Computed values

Q: What does r2SCAN meta-GGA give for Ba2Pd3P3 (Immm, #71)?
A: The plasma frequency is 3.10 eV, the rms Fermi velocity is 4.75 ×10⁵ m/s, the resistivity times mean free path is 26.5 ×10⁻¹⁶ Ω m², the lowest plasma frequency is 2.32 eV, the highest plasma frequency is 3.58 eV and the resistivity times mean free path along best axis is 21.3 ×10⁻¹⁶ Ω m².

Task: estimate the r2SCAN meta-GGA result for ScZr2 (Cmcm, #63).
Answer: plasma frequency 2.99 eV, rms Fermi velocity 2.82 ×10⁵ m/s, resistivity times mean free path 17.3 ×10⁻¹⁶ Ω m², lowest plasma frequency 2.47 eV, highest plasma frequency 3.51 eV and resistivity times mean free path along best axis 13.2 ×10⁻¹⁶ Ω m²

Task: estimate the r2SCAN meta-GGA result for TiTa2Rh5 (Pbam, #55).
Answer: plasma frequency 2.42 eV, rms Fermi velocity 2.11 ×10⁵ m/s, resistivity times mean free path 19.4 ×10⁻¹⁶ Ω m², lowest plasma frequency 2.13 eV, highest plasma frequency 2.67 eV and resistivity times mean free path along best axis 16.2 ×10⁻¹⁶ Ω m²

Q: What does r2SCAN meta-GGA give for GdHg (Pm-3m, #221)?
A: The plasma frequency is 4.58 eV, the rms Fermi velocity is 5.65 ×10⁵ m/s, the resistivity times mean free path is 15.2 ×10⁻¹⁶ Ω m² and the spin polarisation of current is -38 %.

Q: What does r2SCAN meta-GGA give for Pd12Au3Ga (P4/mmm, #123)?
A: The plasma frequency is 4.92 eV, the rms Fermi velocity is 3.69 ×10⁵ m/s, the resistivity times mean free path is 9.30 ×10⁻¹⁶ Ω m², the lowest plasma frequency is 4.74 eV, the highest plasma frequency is 5.01 eV and the resistivity times mean free path along best axis is 9.09 ×10⁻¹⁶ Ω m².

Q: What does r2SCAN meta-GGA give for FePdPt2 (R3m, #160)?
A: The plasma frequency is 6.52 eV, the rms Fermi velocity is 5.49 ×10⁵ m/s, the resistivity times mean free path is 7.34 ×10⁻¹⁶ Ω m², the lowest plasma frequency is 4.01 eV, the highest plasma frequency is 7.47 eV and the resistivity times mean free path along best axis is 5.68 ×10⁻¹⁶ Ω m².

Task: estimate the r2SCAN meta-GGA result for Sr2Rh3PtGe4 (P-4m2).
Answer: plasma frequency 3.76 eV, rms Fermi velocity 3.68 ×10⁵ m/s, resistivity times mean free path 14.5 ×10⁻¹⁶ Ω m², lowest plasma frequency 2.21 eV, highest plasma frequency 4.33 eV and resistivity times mean free path along best axis 11.1 ×10⁻¹⁶ Ω m²

Q: What does r2SCAN meta-GGA give for Ti2CoAl3 (P6_3/mmc, #194)?
A: The plasma frequency is 2.48 eV, the rms Fermi velocity is 2.88 ×10⁵ m/s, the resistivity times mean free path is 23.9 ×10⁻¹⁶ Ω m², the lowest plasma frequency is 2.41 eV, the highest plasma frequency is 2.63 eV and the resistivity times mean free path along best axis is 23.3 ×10⁻¹⁶ Ω m².

Q: What does r²SCAN+rVV10 give for K3CaCe2S6 (C2/m, #12)?
A: The plasma frequency is 0.13 eV, the rms Fermi velocity is 0.12 ×10⁵ m/s, the resistivity times mean free path is 347 ×10⁻¹⁶ Ω m², the lowest plasma frequency is 0.01 eV, the highest plasma frequency is 0.20 eV and the resistivity times mean free path along best axis is 156 ×10⁻¹⁶ Ω m².

Q: What does r2SCAN meta-GGA give for Mg5Ag4Sn (P4/mmm, #123)?
A: The plasma frequency is 7.20 eV, the rms Fermi velocity is 11.8 ×10⁵ m/s, the resistivity times mean free path is 11.7 ×10⁻¹⁶ Ω m², the lowest plasma frequency is 6.16 eV, the highest plasma frequency is 7.67 eV and the resistivity times mean free path along best axis is 10.4 ×10⁻¹⁶ Ω m².

Task: estimate the r²SCAN+rVV10 result for FrPd2Sb (Pmmn, #59).
Answer: plasma frequency 3.68 eV, rms Fermi velocity 5.86 ×10⁵ m/s, resistivity times mean free path 27.1 ×10⁻¹⁶ Ω m², lowest plasma frequency 0.83 eV, highest plasma frequency 4.54 eV and resistivity times mean free path along best axis 18.7 ×10⁻¹⁶ Ω m²

Task: estimate the r2SCAN meta-GGA result for Au5Ga2Sn2 (C2/m, #12).
Answer: plasma frequency 5.42 eV, rms Fermi velocity 7.99 ×10⁵ m/s, resistivity times mean free path 14.2 ×10⁻¹⁶ Ω m², lowest plasma frequency 4.68 eV, highest plasma frequency 5.82 eV and resistivity times mean free path along best axis 12.5 ×10⁻¹⁶ Ω m²

Q: What does r2SCAN meta-GGA give for NiRhB (C2/m)?
A: The plasma frequency is 4.13 eV, the rms Fermi velocity is 3.35 ×10⁵ m/s, the resistivity times mean free path is 10.4 ×10⁻¹⁶ Ω m², the lowest plasma frequency is 3.90 eV, the highest plasma frequency is 4.33 eV and the resistivity times mean free path along best axis is 9.57 ×10⁻¹⁶ Ω m².

Task: estimate the r2SCAN meta-GGA result for Sc6Bi3As2Te (C2/m, #12).
Answer: plasma frequency 2.83 eV, rms Fermi velocity 5.22 ×10⁵ m/s, resistivity times mean free path 33.0 ×10⁻¹⁶ Ω m², lowest plasma frequency 2.59 eV, highest plasma frequency 3.00 eV and resistivity times mean free path along best axis 29.5 ×10⁻¹⁶ Ω m²

Task: estimate the r2SCAN meta-GGA result for YAu8In2 (C2/m, #12).
Answer: plasma frequency 4.81 eV, rms Fermi velocity 7.71 ×10⁵ m/s, resistivity times mean free path 17.7 ×10⁻¹⁶ Ω m², lowest plasma frequency 4.29 eV, highest plasma frequency 5.10 eV and resistivity times mean free path along best axis 15.7 ×10⁻¹⁶ Ω m²

Task: estimate the r2SCAN meta-GGA result for CaAu2Ga5 (Immm, #71).
Answer: plasma frequency 5.33 eV, rms Fermi velocity 7.85 ×10⁵ m/s, resistivity times mean free path 14.6 ×10⁻¹⁶ Ω m², lowest plasma frequency 4.76 eV, highest plasma frequency 6.01 eV and resistivity times mean free path along best axis 11.8 ×10⁻¹⁶ Ω m²

Task: estimate the r2SCAN meta-GGA result for SrIr4In8 (I4/mmm).
Answer: plasma frequency 4.11 eV, rms Fermi velocity 4.81 ×10⁵ m/s, resistivity times mean free path 16.2 ×10⁻¹⁶ Ω m², lowest plasma frequency 3.31 eV, highest plasma frequency 4.46 eV and resistivity times mean free path along best axis 14.2 ×10⁻¹⁶ Ω m²

Q: What does r2SCAN meta-GGA give for DyCuIn (P-62m, #189)?
A: The plasma frequency is 3.63 eV, the rms Fermi velocity is 5.32 ×10⁵ m/s, the resistivity times mean free path is 20.4 ×10⁻¹⁶ Ω m², the lowest plasma frequency is 2.43 eV, the highest plasma frequency is 5.27 eV and the resistivity times mean free path along best axis is 10.3 ×10⁻¹⁶ Ω m².

Q: What does r2SCAN meta-GGA give for BaMgAu4Sn2 (R-3m, #166)?
A: The plasma frequency is 4.20 eV, the rms Fermi velocity is 7.16 ×10⁵ m/s, the resistivity times mean free path is 21.2 ×10⁻¹⁶ Ω m², the lowest plasma frequency is 2.58 eV, the highest plasma frequency is 4.81 eV and the resistivity times mean free path along best axis is 17.0 ×10⁻¹⁶ Ω m².

Task: estimate the r2SCAN meta-GGA result for CaEuCu2Sb2 (P-3m1, #164).
Answer: plasma frequency 1.34 eV, rms Fermi velocity 3.47 ×10⁵ m/s, resistivity times mean free path 99.1 ×10⁻¹⁶ Ω m², lowest plasma frequency 0.64 eV, highest plasma frequency 1.58 eV and resistivity times mean free path along best axis 72.1 ×10⁻¹⁶ Ω m²

Q: What does r2SCAN meta-GGA give for Pd2InSn (Pmmn, #59)?
A: The plasma frequency is 6.80 eV, the rms Fermi velocity is 8.76 ×10⁵ m/s, the resistivity times mean free path is 10.2 ×10⁻¹⁶ Ω m², the lowest plasma frequency is 5.13 eV, the highest plasma frequency is 7.87 eV and the resistivity times mean free path along best axis is 7.67 ×10⁻¹⁶ Ω m².

Q: What does r2SCAN meta-GGA give for CuAu5Bi (P4/mmm, #123)?
A: The plasma frequency is 6.59 eV, the rms Fermi velocity is 9.35 ×10⁵ m/s, the resistivity times mean free path is 11.5 ×10⁻¹⁶ Ω m², the lowest plasma frequency is 6.20 eV, the highest plasma frequency is 7.31 eV and the resistivity times mean free path along best axis is 9.50 ×10⁻¹⁶ Ω m².

Task: estimate the r2SCAN meta-GGA result for Ba2Au6AlGe (Immm).
Answer: plasma frequency 4.22 eV, rms Fermi velocity 7.61 ×10⁵ m/s, resistivity times mean free path 22.0 ×10⁻¹⁶ Ω m², lowest plasma frequency 4.07 eV, highest plasma frequency 4.31 eV and resistivity times mean free path along best axis 21.4 ×10⁻¹⁶ Ω m²

Task: estimate the r2SCAN meta-GGA result for Ca2PtSi2 (P4/mbm).
Answer: plasma frequency 2.70 eV, rms Fermi velocity 3.93 ×10⁵ m/s, resistivity times mean free path 32.1 ×10⁻¹⁶ Ω m², lowest plasma frequency 1.76 eV, highest plasma frequency 3.07 eV and resistivity times mean free path along best axis 26.3 ×10⁻¹⁶ Ω m²

Q: What does r2SCAN meta-GGA give for Pd8SnGe2 (Immm, #71)?
A: The plasma frequency is 4.73 eV, the rms Fermi velocity is 7.00 ×10⁵ m/s, the resistivity times mean free path is 15.9 ×10⁻¹⁶ Ω m², the lowest plasma frequency is 4.02 eV, the highest plasma frequency is 5.24 eV and the resistivity times mean free path along best axis is 13.0 ×10⁻¹⁶ Ω m².

Q: What does r2SCAN meta-GGA give for Y3Mg3Ir2Ag (P-62m)?
A: The plasma frequency is 3.26 eV, the rms Fermi velocity is 3.73 ×10⁵ m/s, the resistivity times mean free path is 19.5 ×10⁻¹⁶ Ω m², the lowest plasma frequency is 2.68 eV, the highest plasma frequency is 4.17 eV and the resistivity times mean free path along best axis is 11.4 ×10⁻¹⁶ Ω m².

Q: What does r2SCAN meta-GGA give for Mg4Ir (I4/m)?
A: The plasma frequency is 4.86 eV, the rms Fermi velocity is 6.82 ×10⁵ m/s, the resistivity times mean free path is 15.0 ×10⁻¹⁶ Ω m², the lowest plasma frequency is 4.67 eV, the highest plasma frequency is 5.21 eV and the resistivity times mean free path along best axis is 13.5 ×10⁻¹⁶ Ω m².

Q: What does r2SCAN meta-GGA give for Au4Zn5Al (C2/m, #12)?
A: The plasma frequency is 7.59 eV, the rms Fermi velocity is 12.3 ×10⁵ m/s, the resistivity times mean free path is 11.1 ×10⁻¹⁶ Ω m², the lowest plasma frequency is 6.78 eV, the highest plasma frequency is 8.07 eV and the resistivity times mean free path along best axis is 9.98 ×10⁻¹⁶ Ω m².

Task: estimate the r2SCAN meta-GGA result for Fe3Ir3Ga2 (Pmmm, #47).
Answer: plasma frequency 2.97 eV, rms Fermi velocity 3.40 ×10⁵ m/s, resistivity times mean free path 20.7 ×10⁻¹⁶ Ω m², lowest plasma frequency 2.25 eV, highest plasma frequency 3.69 eV and resistivity times mean free path along best axis 15.0 ×10⁻¹⁶ Ω m²

Q: What does r2SCAN meta-GGA give for Sr2Pd5Sb2 (P4/mmm)?
A: The plasma frequency is 4.69 eV, the rms Fermi velocity is 6.78 ×10⁵ m/s, the resistivity times mean free path is 16.4 ×10⁻¹⁶ Ω m², the lowest plasma frequency is 4.53 eV, the highest plasma frequency is 5.00 eV and the resistivity times mean free path along best axis is 15.3 ×10⁻¹⁶ Ω m².

Task: estimate the r2SCAN meta-GGA result for CaZrCo4P4 (P4/mmm, #123).
Answer: plasma frequency 3.64 eV, rms Fermi velocity 4.71 ×10⁵ m/s, resistivity times mean free path 18.4 ×10⁻¹⁶ Ω m², lowest plasma frequency 3.45 eV, highest plasma frequency 3.73 eV and resistivity times mean free path along best axis 17.0 ×10⁻¹⁶ Ω m²

Task: estimate the r2SCAN meta-GGA result for Mg2Pt4Ga3 (Cmce).
Answer: plasma frequency 4.13 eV, rms Fermi velocity 5.95 ×10⁵ m/s, resistivity times mean free path 18.5 ×10⁻¹⁶ Ω m², lowest plasma frequency 3.55 eV, highest plasma frequency 4.84 eV and resistivity times mean free path along best axis 13.7 ×10⁻¹⁶ Ω m²